DFT (PBEsol) gives Cs2HgPo2 [C2/m] (+1.5% uniaxial strain along [001]) (remark: without LO-TO splitting) a highest phonon wavenumber at q = 0 (without LO–TO splitting) of 170 1/cm.

SCAN0 gives BaPdTe2O6 [C2/c] a computed bandgap energy of 4.41 eV.

HSE06 hybrid DFT gives LaAu2ZnAl2 [P-3m1] a volume of 20.3 Å³/atom.

EAM (force field) gives Ni2AuCu [P4/mmm] a stiffness matrix element C44 of 63.86 GPa, a polycrystalline Poisson's ratio ν (Hill average) of 0.353, an isotropic aggregate VP of 3.793 km/s, a polycrystalline shear wave velocity of 1.808 km/s and a ΘD (elastic) of 260.1 K.

SOGGA11-X predicts that ordered Mg0.5Hg0.5Te [P-4m2] (lattice fixed to that of CdHgTe2) has a computed bandgap energy of 2.98 eV.

PET-OMAD-S (machine-learned potential) predicts that MgZn3Se3Te [Pmm2] has a volume of 24.7 Å³/atom.

PET-MAD-S 1.6 (machine-learned potential) predicts that Li2Zn3 [P-3m1] has a volume of 15.7 Å³/atom.

r2SCAN meta-GGA gives Sc3As2S [Immm] (external pressure of 15 GPa) (remark: without LO-TO splitting) a highest phonon wavenumber at q = 0 (without LO–TO splitting) of 356 1/cm.

MACE-MPA-0 (machine-learned potential) predicts that HfFe4Pd [F-43m] (+6.75% shear strain between [110] and [001]) (remark: without LO-TO splitting) has a highest phonon wavenumber at q = 0 (without LO–TO splitting) of 261 1/cm.

HSE06 hybrid DFT predicts that Mg3BN3 [P4/mmm] (-2.4% uniaxial strain along [001]) has a computed bandgap energy of 0.91 eV.

PET-MAD-S 1.6+D3(BJ) (machine-learned potential) gives AcZn2PN4 [I-42m] a lowest zone-center optical phonon frequency (negative if imaginary) of 145.1 1/cm.

rVV10 predicts that tin ditelluride [I4/mmm] has a volume of 33.4 Å³/atom.

DFT-LDA gives In2Al3As4Sb [R3m] a volume of 25.7 Å³/atom.

DFT-LDA gives Ac2SH4 [R-3m] an electron band mass of 0.56 m_e.

PET-OMat-S (machine-learned potential) predicts that ScNi2Si [P63/mmc] has an isotropic shear modulus μ (Hill approximation) of 65.60 GPa, a Young's modulus (Voigt–Reuss–Hill average) of 169.9 GPa, a stiffness matrix element C11 of 264.3 GPa, a stiffness matrix element C12 of 120.2 GPa, a stiffness matrix element C13 of 82.02 GPa and a stiffness matrix element C33 of 181.2 GPa.

PET-OMat-S (machine-learned potential) gives Ca2CdBi2 [Cmc21] (remark: without LO-TO splitting) a highest phonon wavenumber at q = 0 (without LO–TO splitting) of 204 1/cm.

optB86b-vdW gives ordered Ta0.5Nb0.5W [Pm] a formation enthalpy of -0.05 eV atom⁻¹.

TPSS predicts that K2BaMoWO8 [R3m] (remark: doubtful) has a reciprocal of the direction-averaged inverse hole effective mass of 4.626 m_e.

r2SCAN meta-GGA gives ZnGa2SeSTe2 [P1] (under biaxial strain of -3% in the (100) plane) a static relative permittivity of 10.7.

rev-vdW-DF2 predicts that AuNCO [P21/m] has a formation enthalpy of -0.19 eV atom⁻¹.

DFT (PBEsol) predicts that TiIrRhPb [I-4m2] has a formation enthalpy of -0.34 eV atom⁻¹.

DFT (PBEsol) gives Sn3Se4 [Pbam] (lattice fixed to that of Pb3Se4) a mean distance to the closest neighbouring atom of 2.738 Å and an average first-shell bond length around the Sn site of 3.001 Å.

PET-OMAD-S (machine-learned potential) predicts that Rb3AuCl2 [Immm] has a formation enthalpy of -1.31 eV atom⁻¹.

PET-OMAD-S (machine-learned potential) gives AlB2-type tungsten diboride a highest Gamma-point phonon wavenumber of the calculated cell of 868.5 1/cm.